formula & functional & remark & result \\
\hline
rhombohedral MgCN2(01-12)/cubic PbSe(100) heterojunction & r2SCAN+rVV10 with HSE06 band edges & this method missed its lab check & barrier height for electrons going from PbSe to MgCN2 3.00 eV \\
rhombohedral Bi2GeTe4(0001)/tetragonal Bi2O2Se(103) heterojunction & r2SCAN+rVV10 with HSE06 band edges & this method missed its lab check & barrier height for electrons going from Bi2O2Se to Bi2GeTe4 -0.44 eV \\
rhombohedral Bi2GeTe4(0001)/tetragonal BaO2(001) heterojunction & r2SCAN+rVV10 with HSE06 band edges & this method missed its lab check & barrier height for electrons going from BaO2 to Bi2GeTe4 -3.12 eV \\
Pnma CaH2(001) on P-4m2 AlInAs2(001) [zincblende (100)] & r2SCAN+rVV10 with HSE06 band edges & this method missed its lab check & barrier height for electrons going from AlInAs2 to CaH2 0.60 eV \\
rhombohedral GeTe(11-20)/cubic InP(100) heterojunction & r2SCAN+rVV10 with HSE06 band edges & this method missed its lab check & barrier height for electrons going from InP to GeTe 0.10 eV \\
rhombohedral Bi2Te2Se(0001)/orthorhombic La3TaO7(110) heterojunction & r2SCAN+rVV10 with HSE06 band edges & this method missed its lab check & barrier height for electrons going from La3TaO7 to Bi2Te2Se -3.73 eV \\
Pmc21 InGaN2(010) [wurtzite (10-10)] on Pbcn BiVO4(010) & r2SCAN+rVV10 with HSE06 band edges & this method missed its lab check & barrier height for electrons going from BiVO4 to InGaN2 -0.11 eV \\
cubic BaTe(100)/cubic PbS(111) heterojunction & r2SCAN+rVV10 with HSE06 band edges & this method missed its lab check & barrier height for electrons going from PbS to BaTe 1.06 eV \\